Q: What does r2SCAN+U give for lutetium copper oxide (LuCuO3) [P21212]?
A: The net spin moment is 0.0 μB per atom.